formula  symmetry  case  functional  result
Ca$_{2}$HfPt$_{7}$P$_{3}$  No. 119  neutral Hf-on-Ca antisite, relative to the pure elements, supercell of 26 atoms  DFT (PBEsol)  ΔE$_{f}$ 1.34 eV
CdIn$_{4}$Sb$_{4}$S  No. 160  (11-20) face, 9.1 Å thick  DFT-LDA  electron affinity 4.07 eV
Zr$_{2}$Pd$_{3}$Te$_{10}$  No. 2  -  DFT-LDA  N(E) within ~0.4 eV of E$_{F}$ 0.502 states/eV per atom
Pt$_{2}$NiAl$_{3}$  No. 160  Ga at the Al position (site 2 of 3), x_Ga = 8.33%  DFT (r2SCAN)  N(E) within ~0.4 eV of E$_{F}$ 0.474 states/eV per atom